r2SCAN ΔSCF predicts that the point defect $\mathrm{Al_{Zn}}$ in InGaZnO$_{4}$ (IGZO) [P2/m] (Ga and Zn ordered in rows, charge +1, atom: O with 1 Al at 1.83 Å and 2 Ga at 1.96 to 1.97 Å, 1.8 Å from the defect) (remark: such values missed their lab check) has an O 1s BE shift referenced to the same crystallographic site in the pristine host of 0.77 eV, an O 1s core-level shift with respect to the site-averaged pristine bulk value of 1.04 eV, an initial-state contribution to the O 1s core-level shift relative to the same site in the perfect crystal of 0.59 eV and a core-hole screening component of the oxygen 1s XPS chemical shift vs. the same crystallographic site in the defect-free crystal of 0.18 eV.